Calculated properties

MgZrRuAl (space group F-43m) was studied in SevenNet-l3i5 (machine-learned potential), where its Hill-averaged shear modulus G$_{H}$ equals 12.68 GPa, its Young's modulus (Voigt–Reuss–Hill average) equals 36.73 GPa, its elastic stiffness c11 equals 121.0 GPa, its elastic stiffness c12 equals 116.1 GPa, its elastic stiffness c44 equals 31.58 GPa and its Poisson's ratio (Voigt–Reuss–Hill average) equals 0.448.
As measured, HgS (cinnabar, P3121) has a longitudinal speed of sound of 2.4 km/s and a transverse speed of sound of 1.27 km/s. Within DFT (r2SCAN), metacinnabar (HgS) is found to have a Hill-averaged shear modulus G$_{H}$ of 14.66 GPa, a Young's modulus (Voigt–Reuss–Hill average) of 40.58 GPa, an energy relative to the P63mc (form 1) phase of -1.55 meV/atom, a Poisson's ratio (Voigt–Reuss–Hill average) of 0.384, a polycrystalline longitudinal elastic wave velocity v$_{l}$ of 3.247 km/s and a transverse acoustic velocity v$_{T}$ in polycrystalline form of 1.409 km/s.
SnZnSeTe (space group P4/mmm) was studied in PET-MAD-S 1.6 (machine-learned potential), where its Hill-averaged shear modulus G$_{H}$ equals 29.36 GPa, its Young's modulus (Voigt–Reuss–Hill average) equals 74.26 GPa, its elastic stiffness c11 equals 105.1 GPa, its elastic stiffness c12 equals 46.54 GPa, its elastic stiffness c13 equals 22.82 GPa and its elastic stiffness c33 equals 86.45 GPa.
Within SevenNet-0 (machine-learned potential), ZnGeN$_{2}$ (space group R3m) is found to have a Hill-averaged shear modulus G$_{H}$ of 66.13 GPa, a Young's modulus (Voigt–Reuss–Hill average) of 173.8 GPa, an elastic stiffness c11 of 259.5 GPa, an elastic stiffness c12 of 116.2 GPa, an elastic stiffness c13 of 88.61 GPa and an elastic stiffness c33 of 296.3 GPa.